Calculated properties

## B2NP (Pmn21), at 3 GPa
PET-OMat-S (machine-learned potential) results
atomic volume: 9 Å^3/atom

## HgPSb (Cm)
rVV10 results
cell parameter a: 6.576 Å
cell length b: 3.793 Å
calculated density: 6.714 g/cm³
average nearest-neighbour interatomic distance: 2.878 Å
average distance from Sb to its 3 nearest neighbors: 2.622 Å

## CaCuGe (calcium copper germanide) (P4/nmm)
PBEsol results
minimum optical phonon frequency ω_min at the Γ point (imaginary modes negative): 75.74 cm-1

## intermetallic AgNi₂Ga (P4/mmm)
PBEsol results
elastic stiffness coefficient c33: 220.9 GPa
elastic stiffness coefficient c44: 108.5 GPa
Poisson's ratio (Hill): 0.319
longitudinal acoustic velocity (polycrystalline average): 5.258 km/s
speed of sound (shear waves, polycrystal): 2.713 km/s
θD from the mean sound velocity: 388.3 K